Computed values

With harmonic transition-state theory on optB88-vdW//rev-vdW-DF2, we obtain for the reaction Si2Cl6* → 2 SiCl3* on Si-terminated tetragonal MoSi2(112) precovered with 3.2 PF3 per nm² (in-plane cell area 1.24 nm²) (remark: the same calculation in rev-vdW-DF2 missed its lab check on clean surfaces' barriers; an adsorbed state may be short-lived; a lower path may have been missed; only an estimate, as no saddle converged; may be too fast, as any rise to the separated fragments isn't counted) a log10 k_f(200 °C) in s⁻¹ of 6.8, a log10 k_f(300 °C) in s⁻¹ of 7.7 and a log10 k_f(400 °C) in s⁻¹ of 8.3.

Calculations on CH3CH(CH3)OH* → CH3C(CH3)OH* + H* on Mo(110) precovered with 8.0 Cl/nm² (in-plane cell area 1.12 nm²) with harmonic transition-state theory on r2SCAN+rVV10//rev-vdW-DF2 (remark: the same calculation in rev-vdW-DF2 missed its lab check on clean surfaces' barriers; the layer rearranges into a higher form than its reference, and a lower one may exist; the barrier may be too low, as DFT didn't follow the whole path; may be too fast, as any rise to the separated fragments isn't counted) yield a log10 k_f(200 °C) in s⁻¹ of -0.5, a log10 k_f(300 °C) in s⁻¹ of 1.9, a log10 k_f(400 °C) in s⁻¹ of 3.7 and a common logarithm of the reaction probability per surface collision from the gas phase at 300 °C, layer blocking not included of -12.1.

Calculations on the reaction HMe-amd* → Me-amd* + H* on Al-terminated NiAl(100) (HMe-amd: N,N'-dimethylacetamidine, Me-amd: N,N'-dimethylacetamidinate) with harmonic transition-state theory on r2SCAN+rVV10//rev-vdW-DF2 (remark: the same calculation in rev-vdW-DF2 missed its lab check on barriers) yield a log10 k_f(200 °C) in s⁻¹ of 2.7, a log10 k_f(300 °C) in s⁻¹ of 4.6, a log10 k_f(400 °C) in s⁻¹ of 5.9, a log10 of the reverse rate constant in s⁻¹ at 300 °C, per site at unit coverages of 0.9 and a log₁₀ of the surface reaction probability per collision from the gas phase at 300 °C of 0.0.

Calculations on RhH(PF3)4* → Rh(PF3)4* + H* on Rh(111) precovered with 5.7 NH/nm² (in-plane cell area 1.57 nm²) with harmonic transition-state theory on optB88-vdW//rev-vdW-DF2 (remark: the same calculation in rev-vdW-DF2 missed its lab check on clean surfaces' barriers; an adsorbed state may be short-lived; may be too fast, as any rise to the separated fragments isn't counted) yield a log10 k_f(200 °C) in s⁻¹ of 12.2, a log10 k_f(300 °C) in s⁻¹ of 12.4 and a log10 k_f(400 °C) in s⁻¹ of 12.5.

With harmonic transition-state theory on optB88-vdW//rev-vdW-DF2, we obtain for the reaction IrO(cod)* → IrO* + cod* on Ir(100) (cod: 1,5-cyclooctadiene) (remark: the same calculation in rev-vdW-DF2 missed its lab check on barriers; further bonds break past the saddle) a log10 k_f(200 °C) in s⁻¹ of -10.0, a log10 k_f(300 °C) in s⁻¹ of -5.8, a log10 k_f(400 °C) in s⁻¹ of -2.8 and a log10 of the reverse rate constant in s⁻¹ at 300 °C, per site at unit coverages of -13.4.

Calculations on the dissociation of adsorbed HI into adsorbed H and I on Ru(0001) with 6.9 preadsorbed CH3 per nm² (in-plane cell area 1.02 nm²) with harmonic transition-state theory on optB88-vdW//rev-vdW-DF2 (remark: the same calculation in rev-vdW-DF2 missed its lab check on clean surfaces' barriers; the saddle has no imaginary mode on a rigid slab; the saddle is mainly another motion than the bond's breaking) yield a log10 k_f(200 °C) in s⁻¹ of 9.7, a log10 k_f(300 °C) in s⁻¹ of 10.0, a log10 k_f(400 °C) in s⁻¹ of 10.2 and a log10 of the reverse rate constant in s⁻¹ at 300 °C, per site at unit coverages of -7.0.

With harmonic transition-state theory on RPBE//rev-vdW-DF2, we obtain for the reaction Ti(N(CH3)2)3(Cp)* → Ti(N(CH3)2)2(Cp)* + N(CH3)2* on Si-terminated C54-TiSi2(111) precovered with 17.6 Ti per nm² (in-plane cell area 1.82 nm²) (remark: the program warned about an electronic state; an adsorbed state may be short-lived; the surface itself rearranges; may be too fast, as any rise to the separated fragments isn't counted) a log10 k_f(200 °C) in s⁻¹ of 5.3, a log10 k_f(300 °C) in s⁻¹ of 6.5 and a log10 k_f(400 °C) in s⁻¹ of 7.4.

Calculations on the reaction Ru(acac)(CO)* → Ru(CO)* + acac* on Al/Ru-terminated RuAl(110) (acac: acetylacetonate) with harmonic transition-state theory on rev-vdW-DF2 (remark: this method missed its lab check on barriers; the saddle has no imaginary mode on a rigid slab) yield a log10 k_f(200 °C) in s⁻¹ of 5.3, a log10 k_f(300 °C) in s⁻¹ of 6.7, a log10 k_f(400 °C) in s⁻¹ of 7.7 and a log10 of the reverse rate constant in s⁻¹ at 300 °C, per site at unit coverages of 10.3.

Calculations on the reaction SiClI2* → SiI2* + Cl* on Si-terminated Mo5Si3(110) with harmonic transition-state theory on RPBE//rev-vdW-DF2 yield a log10 k_f(200 °C) in s⁻¹ of 12.1, a log10 k_f(300 °C) in s⁻¹ of 12.2, a log10 k_f(400 °C) in s⁻¹ of 12.2 and a log10 of the reverse rate constant in s⁻¹ at 300 °C, per site at unit coverages of 2.9.

Calculations on the reaction SiH3N(CH3)2* → N(CH3)2* + SiH3* on Ni-terminated δ-Ni2Si(100) (axes b < a < c) precovered with 3.8 N(CH3)2 per nm² (in-plane cell area 1.05 nm²) with harmonic transition-state theory on RPBE//rev-vdW-DF2 (remark: the surface itself rearranges; the layer rearranges into a higher form than its reference, and a lower one may exist; the barrier may be too high, as the path starts above the reactants' lowest state; may be too fast, as any rise to the separated fragments isn't counted; the reactant is unbound in this method, so this means little) yield a log10 k_f(200 °C) in s⁻¹ of -12.8, a log10 k_f(300 °C) in s⁻¹ of -8.6 and a log10 k_f(400 °C) in s⁻¹ of -5.6.

Calculations on decomposition of Al(CH3)3Br* to Al(CH3)2Br* + CH3* on D0₂₃-structured (I4/mmm) ZrAl3(110) with Al termination with harmonic transition-state theory on RPBE//rev-vdW-DF2 (remark: further bonds break past the saddle) yield a log10 k_f(200 °C) in s⁻¹ of 8.4, a log10 k_f(300 °C) in s⁻¹ of 9.1, a log10 k_f(400 °C) in s⁻¹ of 9.5 and a log10 of the reverse rate constant in s⁻¹ at 300 °C, per site at unit coverages of 6.7.